Computed values

When a Co atom (bonded to 2 C, and to 4 Co of the surface) of intact adsorbed CoCp2 on bare Co(0001) (coverage 1.19 per nm²) is calculated with RPBE ΔSCF on r2SCAN+rVV10 geometries (remark: its lab check passed, but had no case like this; partly dissociated, with a bond stretched by over 18%; at best metastable, as a reacted form is lower; about the mean of a spin-split line; less sure for a transition metal in a compound), the binding energy offset of the cobalt 2p3/2 photoemission peak from the substrate's own peak is -0.63 eV.
When a Co atom (bonded to N and 3 C) of gaseous tricarbonyl(nitrosyl)cobalt (Co(CO)3(NO)) (isolated, in vacuum) is calculated with all-electron r2SCAN ΔSCF on r2SCAN+rVV10 geometries (remark: less sure for a transition metal in a compound), the Co 2p3/2 CLS vs. Co bonded to 7 C in the free CoCp(CO)2 molecule is 1.24 eV.
When a Co atom (in C11H10Co2O5; bonded to 4 C, and to 3 Cu of the surface) of the adsorbed product of the step CCTBA → CO* + C11H10Co2O5* (CCTBA dissociates at its Co-C bond) on bare Cu(111) (coverage 1.14 per nm²) is calculated with r2SCAN ΔSCF on r2SCAN+rVV10 geometries (remark: not checked against measurements; the product may have lower forms; less sure for a transition metal in a compound), the core-level Co 2p3/2 binding-energy shift (relative to Co bonded to 5 C and Co in gaseous CCTBA, after adding the adsorbate-free surface's work function) is -2.73 eV, the initial-state part of the Co 2p3/2 shift (relative to Co bonded to 5 C and Co in gaseous CCTBA, after adding the adsorbate-free surface's work function) is -0.52 eV and the final-state (screening) part of the Co 2p3/2 shift (relative to Co bonded to 5 C and Co in gaseous CCTBA, after adding the adsorbate-free surface's work function) is -2.21 eV.